DFT (PBE) predicts that MnTe (Fm-3m) (+1.5% biaxial strain in the (111) plane) (remark: not the ground state; doubtful: it includes the strain energy of another functional's geometry) has a total energy per atom referenced to zero strain of -5.884 meV atom⁻¹.

CHGNet 0.3.0 (machine-learned potential) predicts that ZrSnSi2O8 (Immm) (-1.5% biaxial strain in the (001) plane) has a total energy per atom referenced to zero strain of 9.939 meV atom⁻¹ and an average in-plane stress (tensile positive) of -10.39 GPa.

DFT (PBE) predicts that SrCaPbTiO6 (I-4) (-2.25% biaxial strain in the (001) plane, other dimensions held) (remark: doubtful: it includes the strain energy of another functional's geometry) has a total energy per atom referenced to zero strain of 36.67 meV atom⁻¹.

DFT-LDA gives GaGe2SbTe5 (P3m1) (+1.6% (0001) biaxial strain) a total energy per atom referenced to zero strain of 2.681 meV atom⁻¹ and an average in-plane stress (tensile positive) of 1.079 GPa.

PET-OMat-S+D3(BJ) (machine-learned potential) predicts that InTe (P-6m2) (+1.5% (0001) biaxial strain) has a total energy per atom referenced to zero strain of 3.036 meV atom⁻¹ and an average in-plane stress (tensile positive) of 0.879 GPa.

Stillinger-Weber (force field) gives Hg5SeTe4 (Cm) (+1% biaxial strain in the (001) plane, other dimensions held) a total energy per atom referenced to zero strain of 1.898 meV atom⁻¹ and an average in-plane stress (tensile positive) of 0.932 GPa.

rigid-ion Morse (force field) gives Ba2TiSnO6 (P4/mmm) (+3% uniaxial strain along [110]) a total energy per atom referenced to zero strain of 8.373 meV atom⁻¹ and a longitudinal stress in uniaxial tension (+) or compression (−) of 6.547 GPa.

PET-MAD-S 1.6 (machine-learned potential) gives C2N2Se2Sr (C2/c) (uniaxially strained by -2.4% along [001]) a total energy per atom referenced to zero strain of 1.378 meV atom⁻¹ and a longitudinal stress in uniaxial tension (+) or compression (−) of -0.905 GPa.

PET-OMat-S (machine-learned potential) predicts that FeTaO2Se2 (P2/m) (-0.75% uniaxial strain along [001]) has a total energy per atom referenced to zero strain of 0.416 meV atom⁻¹ and a longitudinal stress in uniaxial tension (+) or compression (−) of -0.931 GPa.

PET-OMat-S (machine-learned potential) predicts that CeFeCoGe2 (I-4m2) (+2% biaxial strain in the (001) plane, other dimensions held) has a total energy per atom referenced to zero strain of 10.63 meV atom⁻¹ and an average in-plane stress (tensile positive) of 4.846 GPa.

DFT (PBE) gives CdPb3Se4 (C2/m) (+3% biaxial (100) strain at constant perpendicular cell length) a total energy per atom referenced to zero strain of 15.97 meV atom⁻¹ and an average in-plane stress (tensile positive) of 2.732 GPa.

r2SCAN meta-GGA predicts that Ca2F6KRb (Fm-3m) (uniaxially strained by +3% along [001]) has a total energy per atom referenced to zero strain of 4.693 meV atom⁻¹ and a longitudinal stress in uniaxial tension (+) or compression (−) of 3.073 GPa.

CHGNet 0.3.0 (machine-learned potential) gives CSi (P6_3/mmc) (uniaxially strained by +2% along [11-20]) a total energy per atom referenced to zero strain of 4.401 meV atom⁻¹ and a longitudinal stress in uniaxial tension (+) or compression (−) of 9.161 GPa.

SevenNet-l3i5+D3(BJ) (machine-learned potential) predicts that HfZrGe2O8 (I-4) (+3% biaxial strain in the (001) plane, other dimensions held) has a total energy per atom referenced to zero strain of 31.29 meV atom⁻¹ and an average in-plane stress (tensile positive) of 14.94 GPa.

DFT (PBEsol) gives zinc-blende GaSb (F-43m) (+1.5% uniaxial strain along [111]) a total energy per atom referenced to zero strain of 1.668 meV atom⁻¹ and a longitudinal stress in uniaxial tension (+) or compression (−) of 1.361 GPa.

PET-MAD-S 1.6 (machine-learned potential) gives C8Si7Sn (Pm) (applied [010]–[001] shear of +4.5%) a total energy per atom referenced to zero strain of 9.298 meV atom⁻¹ and a stress in shear of 6.075 GPa.

DFT (PBEsol) gives H6Na2Pt (Fm-3m) (+2% (001) biaxial strain) a total energy per atom referenced to zero strain of 1.042 meV atom⁻¹ and an average in-plane stress (tensile positive) of 0.944 GPa.

PET-MAD-S 1.6+D3(BJ) (machine-learned potential) predicts that O6PbSrTi2 (Fm-3m) (uniaxially strained by -1% along [001]) has a total energy per atom referenced to zero strain of 1.035 meV atom⁻¹ and a longitudinal stress in uniaxial tension (+) or compression (−) of -2.827 GPa.

bond-order (force field) predicts that CdTe5Zn4 (I-4m2) (+1.5% (001) biaxial strain) has a total energy per atom referenced to zero strain of 1.982 meV atom⁻¹ and an average in-plane stress (tensile positive) of 0.723 GPa.

AM05 predicts that Si7Sn (P-43m) (+1% biaxial (001) strain at constant perpendicular cell length) has a total energy per atom referenced to zero strain of 2.468 meV atom⁻¹ and an average in-plane stress (tensile positive) of 1.849 GPa.

SevenNet-l3i5 (machine-learned potential) gives FeMn3Ni12 (P4/mmm) (+3% (001) biaxial strain) a total energy per atom referenced to zero strain of 10.68 meV atom⁻¹ and an average in-plane stress (tensile positive) of 4.783 GPa.

SevenNet-0 (machine-learned potential) gives BiSi3 (Im-3m) (-1% (001) biaxial strain) a total energy per atom referenced to zero strain of 2.504 meV atom⁻¹ and an average in-plane stress (tensile positive) of -1.960 GPa.

PET-MAD-S 1.6 (machine-learned potential) gives Ti2Nb3Mo3 (Pmm2) (+2.4% biaxial strain in the (010) plane, other dimensions held) a total energy per atom referenced to zero strain of 18.27 meV atom⁻¹ and an average in-plane stress (tensile positive) of 7.027 GPa.

MACE-MPA-0 (machine-learned potential) gives BiRuO3 (R3c) (-4.5% uniaxial strain along [0001], other dimensions held) a total energy per atom referenced to zero strain of 9.681 meV atom⁻¹ and a longitudinal stress in uniaxial tension (+) or compression (−) of -5.455 GPa.

SevenNet-l3i5 (machine-learned potential) gives BiLi4Nb2O12Ta (R3) (uniaxially strained by +3% along [0001]) a total energy per atom referenced to zero strain of 5.087 meV atom⁻¹ and a longitudinal stress in uniaxial tension (+) or compression (−) of 4.868 GPa.

MACE-MPA-0 (machine-learned potential) predicts that SSeSn (Cc) (under uniaxial strain of +1.6% in the [010] direction, other dimensions fixed) has a total energy per atom referenced to zero strain of 0.405 meV atom⁻¹ and a longitudinal stress in uniaxial tension (+) or compression (−) of 0.251 GPa.

PET-OMat-S (machine-learned potential) gives Ge3In4O14Si (R-3m) (uniaxially strained by -3% along [1-100]) a total energy per atom referenced to zero strain of 6.090 meV atom⁻¹ and a longitudinal stress in uniaxial tension (+) or compression (−) of -6.348 GPa.

PET-OMAD-S (machine-learned potential) gives BiPt2 (P4/nmm) (-1% (100) biaxial strain) a total energy per atom referenced to zero strain of -0.064 meV atom⁻¹ and an average in-plane stress (tensile positive) of 0.044 GPa.

DFT (PBEsol) gives GeSi3Sn2 (I-4m2) (applied [001]–[110] shear of +4.5%) a total energy per atom referenced to zero strain of 8.242 meV atom⁻¹ and a stress in shear of 2.342 GPa.

SevenNet-l3i5+D3(BJ) (machine-learned potential) predicts that 2H-S2Sn (under uniaxial strain of -3% in the [11-20] direction, other dimensions fixed) has a total energy per atom referenced to zero strain of 8.111 meV atom⁻¹ and a longitudinal stress in uniaxial tension (+) or compression (−) of -4.016 GPa.

DFT (PBE) predicts that BiIn3O6 (R3) (+3% uniaxial strain along [11-20]) has a total energy per atom referenced to zero strain of 5.569 meV atom⁻¹ and a longitudinal stress in uniaxial tension (+) or compression (−) of 4.419 GPa.

PET-OMAD-S (machine-learned potential) predicts that wurtzite AsGa (-0.75% (0001) biaxial strain) has a total energy per atom referenced to zero strain of 1.217 meV atom⁻¹ and an average in-plane stress (tensile positive) of -1.160 GPa.